F-terminated β-Ga2O3(010) (11.6 F/nm²), reaction GaI* + 2 F* → Ga vacancy + GaF2I(g) at a top Ga atom (originally bonded to 3 F and 2 O), 1.37 nm² supercell
functional: RPBE//r2SCAN+rVV10
remark: not checked against measurements; the surface is metastable, as it has a lower form
energy required for desorption of the etch product: 2.06 eV

β-ZrF4(100) + 1 ZrF4 unit, reaction Zr(CH3)3* + F* → ZrF(CH3)3(g) at the added Zr atom (originally bonded to 6 F), 1.54 nm² supercell
functional: rev-vdW-DF2//r2SCAN+rVV10
remark: not checked against measurements
energy required for desorption of the etch product: 1.29 eV

(001) SnF4 surface, reaction Sn(acac)* + 3 F* → Sn vacancy + SnF3(acac)(g) at a top Sn atom (originally bonded to 6 F), 1.65 nm² supercell
functional: ωB97M-V//r2SCAN+rVV10
remark: not checked against measurements
energy required for desorption of the etch product: 4.46 eV

surface-fluorinated bixbyite In2O3(111) (F coverage: 3.4 atoms/nm²), reaction In(acac)3* → In vacancy + In(acac)3(g) at a top In atom (originally bonded to 3 O and 3 F), 1.78 nm² supercell
functional: ωB97M-V//r2SCAN+rVV10
remark: not checked against measurements; a state may be metastable
energy required for desorption of the etch product: 4.79 eV

amorphous HfO2 (6.7 F nm⁻²), reaction Hf(acac)4* → Hf vacancy + Hf(acac)4(g) at a top Hf atom (originally bonded to 5 F and 1 O), 1.19 nm² supercell
functional: ωB97M-V//r2SCAN+rVV10
remark: not checked against measurements; a state may be metastable; crowded by its periodic images; one patch of a glass that a learned potential made; the surface is metastable, as it has a lower form
energy required for desorption of the etch product: 5.09 eV

amorphous Al2O3 with 7.2 F per nm², reaction Al(hfac)3* → Al vacancy + Al(hfac)3(g) at a top Al atom (originally bonded to 2 O and 2 F), 1.11 nm² cell
functional: rev-vdW-DF2//r2SCAN+rVV10
remark: not checked against measurements; a state may be metastable; crowded by its periodic images; one patch of a glass that a learned potential made; the surface is metastable, as it has a lower form
energy required for desorption of the etch product: 1.06 eV

α-AlF3(11-20), reaction AlCl3* → Al vacancy + AlCl3(g) at a top Al atom (originally bonded to 5 F), 1.39 nm² cell
functional: r2SCAN+rVV10
remark: not checked against measurements; a state may be metastable
energy required for desorption of the etch product: 2.86 eV

GaF3(01-12) at its fivefold site, reaction Ga(hfac)2* + F* → Ga vacancy + GaF(hfac)2(g) at a top Ga atom (originally bonded to 5 F), 2.01 nm² cell
functional: HSE06-D3(BJ)//r2SCAN+rVV10
remark: not checked against measurements; a state may be metastable
energy required for desorption of the etch product: 3.05 eV